Simulation summary

GGA-PBEsol gives a (10-10) slab of rhombohedral Hf2Te3 (R-3) (7.9 Å slab) a surface energy of 0.71 J/m2.
LDA predicts that monoclinic NbW3Co2Ni2Ge4 (Pm) has a density of states within about 0.4 eV of the Fermi level of 0.641 states/eV per atom.
optB88-vdW gives rhombohedral Ta2NiAl3 (R-3m) a density of states within about 0.4 eV of the Fermi level of 0.566 states/eV per atom.
HSE06 predicts that v_O⁰ (site 1 of 3) in monoclinic BaMnAs2O8 (C2/m) (36 atoms per supercell) (remark: not the ground state) has a calculated widest gap near the Fermi level of 2.197 eV, a calculated gap between filled and empty levels of 2.197 eV, a net spin moment of the cell of 9 μB and a largest spin moment on one atom of 3.396 μB.
GGA-PBEsol predicts that Mg5Hf3 (P4/mmm) has a density of states within about 0.4 eV of the Fermi level of 0.649 states/eV per atom.
r²SCAN predicts that Pb_Ga (site 1 of 6) in rhombohedral InGa6P7 (R3m) (substitution level 1/18) (remark: doubtful) has a net spin moment of the cell of 0.333 μB and a largest spin moment on one atom of 0.045 μB.
BLYP gives a (001) slab of monoclinic Ge2Si3 (C2/c) (H-terminated 15.5 Å slab) a calculated band gap of 1.13 eV.
r²SCAN predicts that monoclinic BaSeAs2O8 (C2/m) has a shear modulus (Hill average) of 33.69 GPa, a Young's modulus (Hill average) of 84.32 GPa, a Poisson's ratio (Hill average) of 0.251, a longitudinal speed of sound in a polycrystal of 4.711 km/s, a transverse speed of sound in a polycrystal of 2.715 km/s and an elastic Debye temperature of 364.2 K.
PBEsol+DMFT predicts that a (100) slab of tetragonal CaCo2B2N (I4/mmm) (6.9 Å slab) has a largest lasting moment of a d shell in the paramagnet of 0.655 μB, a largest instantaneous moment of a d shell of 1.487 μB and a mass enhancement of the quasiparticles of 1.912.
r2SCAN+D3(BJ) predicts that Ta_Ag in chalcopyrite AgInSe2 (I-42d) (substitution level 1/8) (remark: doubtful: the moment doesn't fit the electron count, so bands are partly filled on this k-mesh) has a net spin moment of the cell of 0.815 μB and a largest spin moment on one atom of 0.635 μB.
GGA-PBEsol gives a (11-20) slab of rhombohedral BaRhZn2 (R3m) (8.7 Å slab) a mean distance to the nearest neighbour of 2.610 Å, a distance between the film's outermost nuclei of 7.239 Å and a shortest distance between two atoms of 2.463 Å.
r2SCAN+rVV10 gives Sb substituting for Mg in Mg2SiO4 (Fd-3m) (1 in 16) a calculated widest gap near the Fermi level of 1.618 eV and a calculated gap between filled and empty levels of 1.254 eV. When undoped Mg2SiO4 (forsterite, Pnma) is measured, the band gap is 8.7 eV (300 K, normal-incidence specular reflectance).
r2SCAN+rVV10 gives Ti_Au⁰ in cubic Ti6PtAu (Pm-3) (supercell size: 32 atoms, reference: pure elements) (remark: doubtful: it includes the strain energy of another functional's geometry) a formation energy of 2.35 eV.
LDA predicts that an ultrathin sheet of 2H-NbTe2 (2 ML) has a cleavage energy of 0.43 J/m2.
GGA-PBEsol predicts that Bi_Mg in orthorhombic Li2MgBr4 (Cmmm) (substitution level 1/8) (remark: doubtful: differences from other cells or methods may come from unequal k-meshes, smearings or other settings) has a largest spin moment on one atom of 0.391 μB.
r²SCAN predicts that Ta_Ti (3-fold site) in trigonal WTiC2 (P31m) (substitution level 1/9) has a density of states within about 0.4 eV of the Fermi level of 0.415 states/eV per atom.
r2SCAN+rVV10 predicts that Mn_Nb (8-fold site) in hexagonal Nb5Si3 (P6_3/mcm) (substitution level 1/20) has a substitution energy of 0.60 eV.
r2SCAN+SOC predicts that a (100) slab of orthorhombic HfRhAl (Pnma) (12.6 Å slab) has a calculated band gap of 0.00 eV.
GGA-PBEsol gives a (110) slab of tetragonal TaMo (I4/mmm) (4.8 Å slab) a work function of 3.82 eV.
SevenNet-l3i5 (machine-learned potential) predicts that a (100) slab of tetragonal FeCoPt2 (I4/mmm) (3.8 Å slab) has a surface energy of 1.59 J/m2.
HISS gives a sheet of Mo2SSe2Te (Cm) (2 layers) a calculated band gap of 1.72 eV.
GGA-PBEsol gives Sr_Ta in rhombohedral Ba2LaTaO6 (R-3) (substitution level 1/4) a substitution energy of 9.17 eV.
HSE06 gives Mg_Al in cubic Mn2CoAl (F-43m) (substitution level 1/8) (remark: doubtful: the moment doesn't fit the electron count, so bands are partly filled on this k-mesh) a calculated gap between filled and empty levels of 0.000 eV, a net spin moment of the cell of 63.75 μB and a largest spin moment on one atom of 3.747 μB.
HSE06 gives v_P⁰ (site 1 of 7) in trigonal Ta3W2Mo2P7 (P3m1) (42 atoms per supercell) a density of states within about 0.4 eV of the Fermi level of 0.336 states/eV per atom.
GGA-PBEsol predicts that tetragonal MgSc2Zn (P4mm) has an elastic Debye temperature of 385.1 K.
r2SCAN+D3(BJ)-ATM predicts that the (101) surface of AgBiOSe (P4/nmm) (11.0 Å film) has an ionization energy of 5.06 eV.
r²SCAN predicts that v_Sc⁰ (15-fold site) in orthorhombic Sc3PdO (Cmcm) (30 atoms per supercell) has a density of states within about 0.4 eV of the Fermi level of 0.746 states/eV per atom.
vdW-DF3-opt2 gives Sn_i⁰ in hexagonal SnMoTe4 (P-6m2) (supercell size: 24 atoms, reference: pure elements) (remark: doubtful: it includes the strain energy of another functional's geometry) a formation energy of 0.19 eV.
r2SCAN+SOC predicts that the (100) surface of Ti2MoAl3 (Cmmm) (6.1 Å film) has a calculated band gap of 0.00 eV.
r²SCAN gives Cu_Ni in tetragonal ZrNi2Si2 (I4/mmm) (substitution level 1/10) a density of states within about 0.4 eV of the Fermi level of 0.517 states/eV per atom.
HSE06 predicts that Si_P in orthorhombic Ag3PSe4 (Pmn2_1) (substitution level 1/4) has a calculated widest gap near the Fermi level of 1.425 eV and a calculated gap between filled and empty levels of 0.000 eV.
GGA-PBEsol gives Zr_Hf⁰ in hexagonal HfZr2N3 (P-6m2) (48 atoms per supercell) a density of states within about 0.4 eV of the Fermi level of 0.246 states/eV per atom.